Computed values

double perovskite caesium silver antimony bromide / r2SCAN / formation energy from the elements: -1.36 eV per atom
SrCaZnTe3 (Cmcm) / PET-OMAD-S (machine-learned potential) / V/N: 30.4 Å^3/atom